Computed values

[r²SCAN on r²SCAN+rVV10 geometries] pristine Mo(110), adsorbed product of the step SiH3(NiPr2) → SiH3* + NiPr2*, 0.89 nm⁻² coverage (remark: the product may have lower forms): work function after adsorption = 3.66 eV
[r²SCAN on r²SCAN+rVV10 geometries] Ir(111), with a quarter layer of O in fcc hollows (2×2), intact adsorbed PH3, coverage 0.98 per nm² (remark: at best metastable, as a reacted form is lower): work function after adsorption = 5.05 eV
[r²SCAN on r²SCAN+rVV10 geometries] pristine Ru(0001), intact adsorbed HfI4, 0.99 nm⁻² coverage (remark: partly dissociated, with a bond stretched by over 18%): work function after adsorption = 3.81 eV
[r²SCAN on r²SCAN+rVV10 geometries] clean CoSi₂(111) with the surface stacking sequence Si/Co/Si, intact adsorbed N2H4, 0.91 nm⁻² coverage: work function after adsorption = 4.63 eV